formula; space group; case; theory; remark; result
c-BN; -; pair made of B-site Mg and B-site C, charge +1, spin 1/2, about Cs symmetry, nucleus: N with 4 B at 1.56 to 1.57 Å, 2.33 Å from the atom with the most spin, mean of 2 alike; hybrid DFT (HSE06); -; "isotropic part of the nitrogen-14 hyperfine tensor 5.28 MHz; nitrogen-14 anisotropic hyperfine parameter (A∥ − a)/2 4.67 MHz; e²Qq/h (¹⁴N) 0.61 MHz; η_Q 0.07; Voronoi spin population of the atom 0.072 electrons; N_s↑ − N_s↓ in the atom's PAW sphere 0.003 electrons"
AlN; -; pair made of an Al-site vacancy and Al-site Si, charge -1, spin 1/2, about C1 symmetry, nucleus: N with 4 Al at 1.88 to 1.90 Å, 2.9 Å from the atom with the most spin; hybrid DFT (HSE06); -; "isotropic part of the nitrogen-14 hyperfine tensor 3.98 MHz; nitrogen-14 anisotropic hyperfine parameter (A∥ − a)/2 1.87 MHz; e²Qq/h (¹⁴N) -0.07 MHz; Voronoi spin population of the atom 0.031 electrons; N_s↑ − N_s↓ in the atom's PAW sphere 0.002 electrons; atomic p spin population ρ_p (PAW sphere) 0.023 electrons"
GaN; -; pair made of Ga-site Mn and Ga-site B, charge +2, spin 1, about Cs symmetry, nucleus: N with 1 Mn at 1.69 Å and 2 Ga at 2.00 Å, 1.69 Å from the atom with the most spin; hybrid DFT (HSE06); -; "isotropic part of the nitrogen-14 hyperfine tensor -4.07 MHz; nitrogen-14 anisotropic hyperfine parameter (A∥ − a)/2 -1.89 MHz; e²Qq/h (¹⁴N) 0.90 MHz; η_Q 0.03; Voronoi spin population of the atom -0.087 electrons; N_s↑ − N_s↓ in the atom's PAW sphere -0.005 electrons"
β-Si3N4; P63/m; interstitial Ir, charge +1, spin 1, about S6 symmetry, nucleus: N with 3 Si at 1.73 to 1.74 Å, 3.29 Å from the atom with the most spin, mean of 6 alike; DD-PBE0 on HSE06 geometries; -; "isotropic part of the nitrogen-14 hyperfine tensor -0.40 MHz; nitrogen-14 anisotropic hyperfine parameter (A∥ − a)/2 0.10 MHz; e²Qq/h (¹⁴N) -2.41 MHz; Voronoi spin population of the atom -0.003 electrons"
β-Ga2O3; C2/m; Li on Ga's site next to N on O's site, charge +2, spin 1/2, on the Ga site with 4 O at a mean 1.84 Å and the O site with 3 Ga at a mean 1.87 Å, about C1 symmetry, nucleus: N with 2 O at 1.33 to 1.34 Å, 1 Ga at 2.06 Å and 1 Li at 2.15 Å, part of the defect and with the most spin; DD-PBE0 on HSE06 geometries; -; "isotropic part of the nitrogen-14 hyperfine tensor 45.0 MHz; nitrogen-14 anisotropic hyperfine parameter (A∥ − a)/2 34.9 MHz; e²Qq/h (¹⁴N) 4.41 MHz; Voronoi spin population of the atom 0.568 electrons"
Si2N2O; Cmc2_1; Si-site Ni, charge +1, spin 5/2, about C1 symmetry, nucleus: N with 2 Si at 1.75 Å and 1 Ni at 1.85 Å, 1.85 Å from the atom with the most spin; hybrid DFT (HSE06); -; "isotropic part of the nitrogen-14 hyperfine tensor 10.6 MHz; nitrogen-14 anisotropic hyperfine parameter (A∥ − a)/2 5.47 MHz; e²Qq/h (¹⁴N) 3.16 MHz; η_Q 0.19; Voronoi spin population of the atom 0.752 electrons; N_s↑ − N_s↓ in the atom's PAW sphere 0.027 electrons"
InGaZnO4; P2/m; N on O's site next to N on O's site, Ga and Zn ordered in rows, charge +2, spin 1, on the O site with 2 Ga and 2 Zn at a mean 1.99 Å and the O site with 3 In and 1 Zn at a mean 2.12 Å, about C1 symmetry, nucleus: N with 1 N at 1.29 Å, 1 Zn at 2.01 Å and 1 In at 2.22 Å, part of the defect and with the most spin; DD-PBE0 on HSE06 geometries; the ground state is unsure; "isotropic part of the nitrogen-14 hyperfine tensor 17.1 MHz; nitrogen-14 anisotropic hyperfine parameter (A∥ − a)/2 -13.3 MHz; e²Qq/h (¹⁴N) 0.81 MHz; Voronoi spin population of the atom 0.965 electrons"
Ge; -; pair made of the vacancy and N at a substitutional site, at the measured lattice, charge -2, spin 1/2, about Cs symmetry, nucleus: N with 3 Ge at 1.94 to 1.95 Å, part of the defect, 4.18 Å from the atom with the most spin; hybrid DFT (HSE06); "probably depends on the cell's size; sensitive to the k-mesh"; "isotropic part of the nitrogen-14 hyperfine tensor 0.13 MHz; nitrogen-14 anisotropic hyperfine parameter (A∥ − a)/2 0.17 MHz; e²Qq/h (¹⁴N) -4.74 MHz; η_Q 0.05; Voronoi spin population of the atom 0.004 electrons; atomic p spin population ρ_p (PAW sphere) 0.002 electrons"